Simulation summary

Formula; Symmetry; System; Method; Remark; Result; experiment
AgAuSn; I4mm; (100) surface, 7.3 Å film; DFT-PBEsol; -; surface energy 0.84 J/m²; -
iron monoantimonide; Cmcm; P_{Sb}, 1 out of 16; SevenNet-0 (machine-learned potential); -; substitution energy -0.96 eV; -
cubic rubidium sulphide; -; (111) surface, 4.5 Å thin film; DFT (r2SCAN); -; calculated band gap 2.10 eV; -
CdMgS₄Zn₂; Amm2; V_{Cd}[0], 32-atom simulation cell; LAK; doubtful: the moment doesn't fit the electron count, so bands are partly filled on this k-mesh; "calculated widest gap near the Fermi level 2.871 eV; calculated gap between filled and empty levels 0.000 eV"; -
Ge₃Se₂SnTe₂; Pm; Oᵢ[0], 32-atom simulation cell; DFT (LDA); -; "calculated widest gap near the Fermi level 0.462 eV; calculated gap between filled and empty levels 0.462 eV"; -
TiRuO4; -; (010) film, about 13 Å thick ({110} on the underlying tetragonal axes); WC; -; calculated band gap 0.00 eV; -
yttrium hypocarbide electride; R3̄m; (112̄0) surface, 7.2 Å thin film; DFT (LDA); -; density of states within about 0.2 eV of the Fermi level 0.928 states/eV per atom; -
Ge₂MoSi₂W; Cmmm; (010) surface, 16.2 Å thin film; BLYP; doubtful: it includes the strain energy of another functional's geometry; surface energy 0.80 J/m²; -
CsCl-type LiAg; Pm-3m; -; DFT-PBE; -; "density of states within about 0.2 eV of the Fermi level 0.295 states/eV per atom; mean Fermi velocity 10.09 10⁵ m/s"; -
C₅Si₃Ta₂; P3m1; B_{C} (site 5 of 5), x_B = 5%; revPBE; -; density of states within about 0.4 eV of the Fermi level 0.201 states/eV per atom; -
BBa₂Cl₁₇Zr₆; I4/m; Se_{Cl} (site 4 of 4), 1 out of 17; DFT-PBEsol; doubtful; "net spin moment of the cell 1 μB; largest spin moment on one atom 0.195 μB"; -
Se₄SnTi; P2/m; freestanding sheet, 1-layer; DFT-PBE; doubtful: it includes the strain energy of another functional's geometry; energy of formation -0.67 eV per atom; -
w-boron nitride; -; (112̄0) surface, 5.1 Å thin film; SCAN; -; electron affinity 2.37 eV; BN (cubic, F-43m): electron affinity = -0.3 eV
GeN₄Si₂; Pm; V_{N}[0] (site 1 of 8), 28-atom simulation cell; DFT-PBEsol; -; "mean outward shift of the defect site's first shell of neighbours -0.109 Å; largest shift of a host atom 0.433 Å"; -
BaS₂Sn; P2₁/c; -; DFT (r2SCAN); -; calculated band gap 2.00 eV; band gap = 2.4 eV (monoclinic)
Al₄CuRh; I422; -; DFT-PBEsol; -; density of states within about 0.4 eV of the Fermi level 0.405 states/eV per atom; -